Computed values

Q: What does r2SCAN give for a neutral missing Cd atom in Mg$_2$CdTeO$_6$ (space group R3) (40-atom cell)?
A: The net spin moment of the cell is 2 μB and the largest spin moment on one atom is 0.403 μB.